DFT results

| Compound | Symmetry | Method | Remark | Enthalpy of mixing ΔH$_{mix}$ from the Pm end members Rh$_{3}$Co$_{3}$Al$_{2}$ and Ag$_{3}$Co$_{3}$Al$_{2}$ [meV per atom] |
|---|---|---|---|---|
| AgRh$_{5}$Co$_{6}$Al$_{4}$ | Cm | HSEsol | doubtful: it includes the strain energy of another functional's geometry | 28.20 |